Computed values

ordered BiBr$_{0.5}$I$_{2.5}$ (Cm) by PBEsol+D3(BJ) (remark: doubtful: it includes the strain energy of another functional's geometry) → energy of formation -0.87 eV/atom
SnGe$_{2}$ (P3m1) by MACE-MPA-0 (machine-learned potential) → energy of formation 0.04 eV/atom
ordered LiGa$_{0.5}$Al$_{0.5}$O$_{2}$ (C222$_{1}$) by SevenNet-l3i5 (machine-learned potential) → energy of formation -2.38 eV/atom
InGa$_{5}$As$_{6}$ (Pm) by GGA-PBE (remark: doubtful: it includes the strain energy of another functional's geometry) → energy of formation -0.30 eV/atom
IrNi$_{3}$GeSi$_{3}$ (Pm) by r2SCAN+rVV10 → energy of formation -0.48 eV/atom
Mo$_{2}$CuNiAl$_{8}$ (P4/mmm) by GGA-PBEsol → energy of formation -0.23 eV/atom
MoCrC2 (P-3m1) by GGA-PBE (remark: doubtful: it includes the strain energy of another functional's geometry) → energy of formation 0.05 eV/atom
SnSi2 (Imm2) by WC (remark: doubtful: it includes the strain energy of another functional's geometry) → energy of formation 0.11 eV/atom
paraelectric lithium niobate by RPBE (remark: doubtful: it includes the strain energy of another functional's geometry) → energy of formation -2.30 eV/atom; vs experimental value: LiNbO3 (hexagonal, R3c): formation enthalpy -1365.2 kJ/mol (298 K)
PtSSe (P2$_{1}$/m), 2D sheet, 1 monolayer by rev-vdW-DF2 → energy of formation -0.33 eV/atom
Sn2Si3C2Ge3 (Cm) by PET-OMat-S (machine-learned potential) → energy of formation 0.34 eV/atom
YLuN$_{2}$ (P4/mmm) by PET-OMat-S (machine-learned potential) → energy of formation -1.85 eV/atom